Simulation summary

[PBEsol] Pt4HfS2Se8, two-dimensional structure: CBM depth below vacuum = 4.53 eV
[HSE06+D3] SnHfS4 (space group Pmc2_1), two-dimensional structure, number of layers: 2: cleavage energy Ecl = 0.23 J m⁻²
[HSE12s] Bi3AsSe3 (space group P2_1/m): calculated band gap = 0.83 eV
[SevenNet-l3i5 (machine-learned potential)] CdNaSbS3 (space group C2/c): ΔHf = -0.65 eV atom⁻¹